First-principles data

## the reaction NH3* → NH2* + H* on Mo(321) precovered with 1.2 C6H6 per nm², 1.67 nm² cell
r²SCAN+rVV10//rev-vdW-DF2 results
remark: the same calculation in rev-vdW-DF2 missed its lab check on clean surfaces' barriers; any barrier to entering the layer is left out
ETS relative to the gas-phase reactant: -0.60 eV

## conversion of adsorbed CH3CH2I to adsorbed C2H5 plus adsorbed iodine on Ru(0001) covered beforehand by 1.3 COD per nm², 1.59 nm² cell, cod: 1,5-cyclooctadiene
r²SCAN+rVV10//rev-vdW-DF2 results
remark: the same calculation in rev-vdW-DF2 missed its lab check on clean surfaces' barriers; any barrier to entering the layer is left out; further bonds break past the saddle
ETS relative to the gas-phase reactant: -1.28 eV

## the reaction Rh(acac)3* → Rh(CH3C(O)CHC(CH2)O)(acac)2* + H* on Rh(211) precovered with 5.6 NH per nm², 1.78 nm² cell, acac: acetylacetonate
rev-vdW-DF2 results
remark: this method missed its lab check on clean surfaces' barriers; any barrier to entering the layer is left out
ETS relative to the gas-phase reactant: -0.67 eV

## the reaction Ir(EtCp)(chd)* → Ir(cyclo[C(CHCH3)CHCHCHCH])(chd)* + H* on Ir(211) precovered with 7.7 NH per nm², 1.82 nm² cell, chd: 1,3-cyclohexadiene
r²SCAN+rVV10//rev-vdW-DF2 results
remark: the same calculation in rev-vdW-DF2 missed its lab check on clean surfaces' barriers
ETS relative to the gas-phase reactant: -1.66 eV